- RuAl (Pm-3m), randomly placed Mo atoms on Al sites, 2.8 per 100 lattice sites, or 6% of the Al sites: GGA-PBEsol d_min(Mo–Mo) 3.11 angstrom, closest Mo···Al contact 2.90 angstrom, closest Mo···Ru contact 2.52 angstrom, d_min(Al–Al) 2.92 angstrom, closest Al···Ru contact 2.55 angstrom, d_min(Ru–Ru) 2.94 angstrom